First-principles data

compound & symmetry & theory & result \\
\hline
Tc3CrCu3LuO12 & R-3 & r²SCAN+U & μ₀M (noncollinearity allowed) 0.20 T; energy gain of the most stable spin configuration, collinear or otherwise, over ferromagnetic alignment 172 meV per magnetic atom \\
spinel V2FeO4 & - & r²SCAN+U+rVV10 & μ₀M (noncollinearity allowed) 0.28 T; m_net per magnetic atom (spins free to rotate) 0.61 μ_B \\
Fe3Mg4Cu3Sb2O15 & P-62m & r²SCAN+U & μ₀M (noncollinearity allowed) 0.00 T; m_net per magnetic atom (spins free to rotate) 0.00 μ_B \\
TiMn3O6 & P31m & r²SCAN+U & μ₀M (noncollinearity allowed) 0.20 T; m_net per magnetic atom (spins free to rotate) 0.60 μ_B \\